Calculated properties

- NaCl-type LaAs: PET-OMat-S (machine-learned potential) bulk modulus B 63 GPa; vs experimental value: bulk modulus 92 GPa
- C$_{2}$Si (P3m1): DFT-PBE bulk modulus B 239 GPa